[DFT (PBE)] Hf2GeO6 (space group P-3m1): m_e* = 0.89 m₀
[r2SCAN+rVV10] NbPtSe4 (space group P2/m), P = 8 GPa: N(E) within ~0.2 eV of E_F = 0.594 states/eV per atom
[revPBE] GeBi2SeTe3, sheet: hole effective mass m_h* harmonically averaged over directions = 0.839 m₀
[PET-MAD-S 1.6 (machine-learned potential)] HgTe (space group P63/mmc): energy relative to the P3221 phase = 98.73 meV atom⁻¹
[DFT (PBEsol)] Al3P2As (space group P3m1): cell parameter a = 3.917 Å, cell parameter along the c axis = 9.597 Å, D_calc = 2.836 g/cm3, average nearest-neighbour interatomic distance = 2.382 Å, d_min(P–first shell) = 2.369 Å, maximum first-shell bond length around phosphorus = 2.387 Å
[PBEsol0] HfZr2TiO8 (space group C222), under uniaxial strain of -0.8% in the [001] direction: theoretical energy gap = 5.33 eV
[DFT (r2SCAN)] Ca2Sc2CAs2 (space group P-6m2), +3.6% axial strain along [0001] at fixed cross-section: minimum optical phonon frequency ω_min at the Γ point (imaginary modes negative) = 72.86 cm-1
[DFT-LDA] PdFe2Pt4Ni5 (space group Pmm2): formation energy per atom = -0.10 eV per atom